First-principles data

According to HSE06-D3//r2SCAN+rVV10, tricarbonyl(2,3-dimethylbutadiene)ruthenium adsorbed on amorphous Al2O3 with 7.2 OH per nm² (molecular adsorbate, areal density 0.90 nm⁻²) (remark: not checked against measurements; one small patch, and a learned potential made the glass; the surface is metastable, as it has a lower form) has an adsorption energy E_ads (negative = exothermic) of -1.04 eV.

At the r2SCAN+rVV10//rev-vdW-DF2 level, Al(acac)Cl2 adsorbed on Al/Rh-terminated RhAl(110) (acac: acetylacetonate) (remark: the same calculation in rev-vdW-DF2 missed its lab check) shows an E_ads (negative if bound) of -1.96 eV and a formation energy relative to Al(s), CH4(g), H2O(g), HCl(g) and H2(g) of -0.40 eV.

At the rev-vdW-DF2//r2SCAN+rVV10 level, SiF4 adsorption on Si(100)-2×1 with a single H on each atom of every dimer (molecular adsorbate, areal density 0.85 nm⁻²) (remark: not checked against measurements) shows an adsorption energy E_ads (negative = exothermic) of -0.19 eV.

At the HSE06-D3//r2SCAN+rVV10 level, RuCp2 adsorbed on α-cristobalite SiO2(101) with 4.9 single silanols per nm² (molecular adsorbate, areal density 0.61 nm⁻²) (remark: the same calculation in r2SCAN+rVV10 missed its lab check) shows an adsorption energy E_ads (negative = exothermic) of -0.86 eV.